First-principles data

r2SCAN+rVV10 run on rhombohedral Sc3B4 (R-3m, rhombohedral) finished: formation energy = -0.78 eV/atom
HSEsol run on Be2Si2AsP3 (C2) finished: formation energy = -0.41 eV/atom
r2SCAN run on TaV3C (C2/m) finished: formation energy = -0.29 eV/atom
r2SCAN run on Y2MgO (R-3m) finished: formation energy = -1.49 eV/atom
HSE06 run on orthorhombic zinc metagermanate (ZnGeO3) (Pnma, orthorhombic) finished: formation energy = -1.55 eV/atom
rev-vdW-DF2 run on rhombohedral ScInTe3 (R3m, rhombohedral) finished: formation energy = -0.74 eV/atom
r2SCAN run on orthorhombic ZrNiSi (Pnma, orthorhombic) finished: formation energy = -0.94 eV/atom
r2SCAN run on orthorhombic CoSn3 (Cmce, orthorhombic) finished: formation energy = 0.09 eV/atom
r2SCAN run on tetragonal YFeSi (P4/nmm, tetragonal) finished: formation energy = -0.55 eV/atom
r2SCAN+rVV10 run on cubic Pu3Sb4 (I-43d, cubic) finished: formation energy = -0.81 eV/atom
r2SCAN+rVV10 run on tetragonal Cu2MgZrSe4 (I-42m, tetragonal) finished: formation energy = -0.89 eV/atom
PBEsol run on cubic Sc3GaN (Pm-3m, cubic) finished: formation energy = -1.26 eV/atom
r2SCAN+rVV10 run on Sr3SiO5 (I4/mcm) finished: formation energy = -3.28 eV/atom
r2SCAN run on HfNbB4 (Immm) finished: formation energy = -0.92 eV/atom
r2SCAN run on monoclinic Ca7Sn16TcO32 (Cm, monoclinic) finished: formation energy = -1.98 eV/atom
r2SCAN+rVV10 run on hexagonal Ca2Zn3Ge (P-6m2, hexagonal) finished: formation energy = -0.42 eV/atom
HSE06 run on monoclinic LaMoO4 (C2/c, monoclinic) finished: formation energy = -2.71 eV/atom
r2SCAN+U run on perovskite strontium ferrate(IV) finished: formation energy = -2.24 eV/atom
r2SCAN+rVV10 run on trigonal TmAgTe2 (P-3m1, trigonal) finished: formation energy = -1.05 eV/atom
r2SCAN run on Cu2HgSnSeS3 (Cm) finished: formation energy = -0.37 eV/atom
r2SCAN run on cubic ScAu2In (Fm-3m, cubic) finished: formation energy = -0.69 eV/atom
r2SCAN run on Ag3Au7 (C2/m) finished: formation energy = -0.06 eV/atom
r2SCAN+rVV10 run on cubic thallium tantalum selenide (Tl3TaSe4) (I-43m, cubic) finished: formation energy = -0.68 eV/atom
r2SCAN run on triclinic Sc3Ga5O12 (P-1, triclinic) finished: formation energy = -2.74 eV/atom